* La2Zn3Al (space group Cm), on the lattice of Y2Zn3Al: HISS DOS near E$_{F}$ (about ±0.2 eV) 0.537 states/eV per atom
* Ba$_{2}$WO$_{4}$ (space group I4/mmm): HSE bulk modulus K 139 GPa
* SrAc2S2H4 (space group I4/mmm): r²SCAN heat of formation -1.43 eV atom⁻¹
* Sr$_{2}$As$_{2}$O$_{2}$Te$_{3}$ (space group C2/m): r2SCAN+D4 theoretical minimum direct band gap 1.155 eV
* LiTlCl$_{2}$ (space group Cmcm), -1.5% biaxial strain parallel to (010): r²SCAN unit-cell parameter a 3.977 Å, b-axis lattice constant 14.57 Å, lattice constant c 6.994 Å, density 4.624 g/cm^3, ⟨d$_{NN}$⟩ 2.570 Å, shortest bond length from Tl to its first coordination sphere 3.243 Å
* ordered Al$_{0.25}$In$_{0.75}$P (space group Cm): GGA-PBEsol aggregate compressional wave velocity V$_{P}$ 5.223 km s⁻¹, v$_{t}$ (polycrystal) 2.828 km s⁻¹, elastic Debye temperature θ$_{D}$ 325.8 K
* chalcopyrite-type zinc silicon diphosphide: HSE theoretical minimum direct band gap 2.004 eV; vs experimental value: smallest direct gap = 2.96 eV (300 K, electroreflectance)
* HfInSn (space group Cmcm): GGA-PBEsol heat of formation -0.27 eV atom⁻¹
* KCaP (space group P4/nmm): TASK orientationally averaged effective hole mass (harmonic average) 1.856 m_0
* HfTi2Ru3 (space group P4/mmm): GGA-PBEsol heat of formation -0.73 eV atom⁻¹
* ordered Sr$_{0.5}$Ca$_{0.5}$IBr (space group P$\bar{1}$): r²SCAN lowest optical-branch frequency at the BZ center (negative for an imaginary mode) 35.20 cm^-1, ε$_{∞}$ (isotropic average) 3.461, long-wavelength index of refraction (isotropic average) 1.860
* HfNbC2 (space group P-6m2): HSE theoretical band gap 0.00 eV
* ordered Ba$_{0.5}$Sr$_{0.5}$ZnGe (space group P$\bar{3}$m1): MACE-MPA-0 (machine-learned potential) lowest optical-branch frequency at the BZ center (negative for an imaginary mode) 64.04 cm^-1
* NaMg$_{2}$AlS$_{4}$ (space group I$\bar{4}$2m): r²SCAN (remark: without LO-TO splitting) highest optical phonon frequency at Γ 440 cm^-1
* ordered Ta$_{2}$Ge$_{0.5}$Si$_{0.5}$N (space group P$\bar{6}$m2): GGA-PBEsol (remark: without LO-TO splitting) highest optical phonon frequency at Γ 537 cm^-1
* ordered Sc$_{0.6}$In$_{0.4}$N (space group I4/mmm): LDA C$_{33}$ 352.6 GPa, C$_{44}$ 137.8 GPa, ν$_{H}$ 0.238, aggregate compressional wave velocity V$_{P}$ 7.879 km s⁻¹, v$_{t}$ (polycrystal) 4.620 km s⁻¹, elastic Debye temperature θ$_{D}$ 676.8 K
* FrLiS (space group Cmcm): PET-MAD-S 1.6+D3(BJ) (machine-learned potential) heat of formation -1.19 eV atom⁻¹
* Sr$_{2}$AlO$_{3}$H (space group I4mm), -1.5% biaxial strain parallel to (110): r²SCAN relative change in the (110) interplanar spacing 0.493 %
* HfPtO$_{4}$ (space group I4$_{1}$md): MS-B86bl orientationally averaged effective hole mass (harmonic average) 1.636 m_0
* PtNi4 (space group I4/m), -3% uniaxial strain along [110]: MEAM (force field) lowest optical-branch frequency at the BZ center (negative for an imaginary mode) 163.0 cm^-1
* RhSn (space group P6$_{3}$/mmc), in the unit cell of RhBi: WC lowest optical-branch frequency at the BZ center (negative for an imaginary mode) 103.2 cm^-1
* Mg2SnGeO6 (space group R3): r²SCAN heat of formation -2.31 eV atom⁻¹
* ordered ZnSe$_{0.8}$Te$_{0.2}$ (space group R3m): r²SCAN volume 23.9 Å^3/atom
* ordered MgBiS$_{2}$Br$_{0.5}$Cl$_{0.5}$ (space group Cm): MACE-MPA-0 (machine-learned potential) bulk modulus K 36 GPa